r2SCAN predicts that the (010) surface plane of rubidium carbodiimide (Rb2CN2) (C2/m) has a surface energy γ of 0.22 J/m².

r2SCAN predicts that the AlCo2Fe2 (11-20) surface (R-3m) has a surface energy γ of 2.44 J/m².

r2SCAN gives the (112) surface of Th3Si4 (Immm) a surface energy γ of 1.09 J/m².

r2SCAN gives the Co6Si2B (11-20) surface (P-62m) a surface energy γ of 2.33 J/m².

r2SCAN predicts that the PtMn3Ti4 (001) surface (Pmmm) has a surface energy γ of 1.84 J/m².

r2SCAN predicts that the (111) surface of MnIr5 (P2/m) has a surface energy γ of 2.37 J/m².

r2SCAN predicts that the (211) surface of V8Cr (I4/mmm) has a surface energy γ of 2.72 J/m².

r2SCAN predicts that the Pt2Ba5O9 (11-21) surface (P321) (remark: may be polar) has a surface energy γ of 0.99 J/m².

r2SCAN predicts that the WMgYNaO6 (001) surface (P21) has a surface energy γ of 0.90 J/m².

r2SCAN gives the Pd3Mn2 (131) surface (Cmcm) a surface energy γ of 1.66 J/m².

r2SCAN predicts that the Fe3YBa2O8 (100) surface (P4/mmm) has a surface energy γ of 1.07 J/m².

r2SCAN predicts that the Fe3VSi2 (11-20) surface (P-3m1) has a surface energy γ of 2.13 J/m².

r2SCAN predicts that the CaLiP (010) surface (Pnma) has a surface energy γ of 0.90 J/m².

r2SCAN+rVV10 gives the Ge3Te2Se (10-13) surface (P-3m1) (remark: perhaps lowered by a distortion) a surface energy γ of 0.35 J/m².

r2SCAN+rVV10 predicts that the (001) surface of SbPS4 (P-1) has a surface energy γ of 0.12 J/m².

r2SCAN predicts that the Au8Rh (110) surface (I4/mmm) has a surface energy γ of 1.07 J/m².